Calculated properties

- InAl<sub>5</sub>PAs<sub>5</sub> (space group P3m1): DFT-HSE06 CBM effective mass 0.42 m_e
- SbI<sub>3</sub>Cl<sub>8</sub> (space group P-1): rev-vdW-DF2 CBM effective mass 1.91 m_e
- rock-salt BaO, +1.5% shear strain between [001] and [110]: GLLB-SC (remark: doubtful) CBM effective mass 0.53 m_e; vs experimental value: unstrained BaO (phase not stated): electron mass = 0.86 m_e (500 to 700 K, polaron, Hall mobility)
- chalcopyrite AgGaTe<sub>2</sub>, +0.5% biaxial strain in the (001) plane: DFT-HSE06 CBM effective mass 0.10 m_e
- BeAs2 (space group C2/c), at 16 GPa: DFT-r2SCAN (remark: doubtful) CBM effective mass 0.36 m_e
- Zn3In3Si2TaO14 (space group P321): AK13 CBM effective mass 0.44 m_e
- gamma-Ni<sub>2</sub>SiO<sub>4</sub>, -1.5% uniaxial strain along [111], other dimensions held: DFT-r2SCAN CBM effective mass 1.50 m_e
- CdSnCl<sub>6</sub> (space group P312): DFT-PBEsol CBM effective mass 0.29 m_e
- ZrS<sub>3</sub> (space group Cmcm), at 4.5 GPa: GFN1-xTB (tight binding) (remark: doubtful: it relaxed to a cell whose proportions differ from the given one's by over 8%) CBM effective mass 0.33 m_e
- NaBeBi (space group P4/nmm): DFT-r2SCAN (remark: doubtful: two programs disagree under PBEsol) CBM effective mass 0.31 m_e
- Fr<sub>2</sub>HfCl<sub>6</sub> (space group P-3m1): SG4 CBM effective mass 2.11 m_e
- Lu<sub>2</sub>ScAlO<sub>6</sub> (space group C2/m): N12 CBM effective mass 0.63 m_e
- ordered Rb<sub>0.75</sub>K<sub>0.25</sub>Na<sub>0.5</sub>Li<sub>0.5</sub>Te (space group Fmm2): DFT-r2SCAN CBM effective mass 0.25 m_e
- TlSbF<sub>6</sub> (space group R-3): HSEsol CBM effective mass 0.96 m_e
- YLu<sub>2</sub>TaO<sub>7</sub> (space group Cmcm), +2.25% biaxial strain in the (001) plane: DFT-PBEsol CBM effective mass 1.05 m_e
- CH<sub>4</sub>N<sub>2</sub>Se (space group P4/nmm), at 0.5 GPa: GLLB-SC CBM effective mass 0.95 m_e
- C<sub>8</sub>H<sub>4</sub>Cr<sub>2</sub>Se<sub>8</sub>P<sub>2</sub> (space group Cmce): LDA+U CBM effective mass 1.05 m_e
- Sr<sub>2</sub>BiNbO<sub>6</sub> (space group C2/m): DFT-r2SCAN CBM effective mass 0.50 m_e
- OF<sub>2</sub> (space group Pnma), at 8 GPa: r²SCAN+D3(BJ) (remark: doubtful) CBM effective mass 1.48 m_e
- C<sub>5</sub>Cl<sub>3</sub>MnO<sub>5</sub>Sn (space group P2<sub>1</sub>/c), -1% biaxial strain in the (001) plane: rVV10 CBM effective mass 1.78 m_e
- CaBr<sub>2</sub> (space group R-3m), on the lattice of SrBr2: rev-vdW-DF2 CBM effective mass 0.37 m_e
- Mg<sub>2</sub>Hg<sub>3</sub>ZnS<sub>6</sub> (space group P3m1), at 1 GPa: mBJ CBM effective mass 0.24 m_e
- GaS (space group R-3m), +2% biaxial strain in the (10-10) plane: r²SCAN+D3(BJ) (remark: doubtful) CBM effective mass 0.52 m_e
- ordered Mg<sub>0.5</sub>Cd<sub>0.25</sub>Zn<sub>0.25</sub>O (space group P3m1), -1.2% biaxial strain in the (0001) plane: PBEsol+D4 CBM effective mass 0.25 m_e
- Al<sub>7</sub>N<sub>3</sub>Sb<sub>2</sub>As<sub>2</sub> (space group P1): PBEsol+D3 (remark: doubtful) CBM effective mass 0.36 m_e
- MgAg2SiTe4 (space group I-42m), -1.5% uniaxial strain along [110], other dimensions held: DFT (LDA) CBM effective mass 0.09 m_e
- BaZrPbO5 (space group C2/c): HLE17 CBM effective mass 0.49 m_e
- Ge<sub>2</sub>PbCl<sub>7</sub>F (space group Cm), on the lattice of Ge2SnCl7F: r²SCAN+rVV10 CBM effective mass 0.89 m_e
- Ag2Mo2O7 (space group P-1), +2% biaxial strain in the (100) plane, other dimensions held: DFT-PBEsol (remark: doubtful) CBM effective mass 2.07 m_e
- C<sub>6</sub>H<sub>18</sub>Cr<sub>2</sub>N<sub>12</sub> (space group R-3), +1.6% uniaxial strain along [1-100], other dimensions held: DFT-HSE06 CBM effective mass 3.06 m_e
- β-quartz-type AlPO<sub>4</sub>: DFT-HSE06 CBM effective mass 0.54 m_e
- YbFCl (space group P4/nmm): DFT-r2SCAN (remark: doubtful: two programs disagree under PBEsol) CBM effective mass 0.49 m_e